Calculated properties

We ran DFT (r2SCAN) on Ti on Hf's site in monoclinic HfO2 in P21/c (net spin 0 μB at charge 0 and 1 μB at charge -1) (remark: the host also self-traps holes; such energies were too low in their lab check) and found that its vertical emission energy if radiative (hole capture at charge -1) is 2.41 eV and its vertical photoionization energy (hole release from charge 0) is 4.21 eV.